Calculated properties

Ti3Al7 (C2/m), -1.2% biaxial strain in the (001) plane
functional: PET-OMAD-S (machine-learned potential)
volume: 15.2 Å³ per atom

rhombohedral CdAlPTe (R3m, no. 160)
functional: DFT-PBEsol
remark: without LO-TO splitting
highest zone-center phonon: 372 cm⁻¹

orthorhombic Ga2TaSbO8 (Cmmm, no. 65), at 12 GPa
functional: DFT-HSE06
lattice constant a: 6.321 Å
lattice constant b: 6.460 Å
lattice constant c: 6.061 Å
density: 7.650 g/cm³
mean distance to the nearest neighbour: 1.941 Å
shortest distance from Ga to its first shell of neighbours: 1.949 Å

tetragonal Mo2WAl (P4/mmm, no. 123)
functional: PET-MAD-S 1.6 (machine-learned potential)
formation energy: -0.02 eV per atom